{"compound": "Li7AmO6", "space_group": "R3", "method": "r²SCAN", "volume [Å³/atom]": 9.9}
{"compound": "C6H4Br2S3", "space_group": "P21/c", "method": "r²SCAN+rVV10", "energy above hull [meV/atom]": 226, "cohesive energy [eV/atom]": 4.41, "density [g/cm³]": 2.43}
{"compound": "ZrRuSi", "space_group": "Pnma", "method": "r²SCAN", "formation energy [eV/atom]": -0.98}
{"compound": "Mg5(CO3)4(OH)2·4H2O", "space_group": "P21/c, #14", "method": "r²SCAN+rVV10", "distance to the next valence band [eV]": 0.00}
{"compound": "InNbNi", "space_group": "I4mm, #107", "method": "r²SCAN", "permittivity at 633 nm (ε1)": 13, "permittivity at 633 nm (ε2)": 22}
{"compound": "atacamite (ClCu2H3O3)", "method": "r²SCAN shifted to the HSE06 gap", "onset of direct absorption at 1 per μm [eV]": 3.82, "calculated onset above band gap [eV]": 0.11, "onset of direct absorption at 10 per μm [eV]": 4.41, "direct absorption at 589 nm [per μm]": 0.00, "efficiency of an ideal solar cell 0.5 μm thick by direct absorption [%]": 0.2}
{"compound": "Se3Si2Te", "space_group": "Cm, #8", "method": "r²SCAN+rVV10 shifted to the HSE06 gap", "calculated onset above band gap [eV]": 0.68, "onset of direct absorption at 10 per μm [eV]": 3.46, "direct absorption at 589 nm [per μm]": 0.00, "efficiency of an ideal solar cell 0.5 μm thick by direct absorption [%]": 6.9}
{"compound": "AuCa8Sn2", "space_group": "C2/m, #12", "method": "r²SCAN", "formation energy [eV/atom]": -0.55}